Compound	Case	Theory	Remark	Solute trapping energy relative to an interstitial site in bulk Ru, negative if trapped [eV]
B at the (10-11)[1-210] symmetric tilt grain boundary in hcp Ru	most stable interstitial site, one solute atom per 0.66 nm²	DFT-r2SCAN	this method missed its lab check	-0.52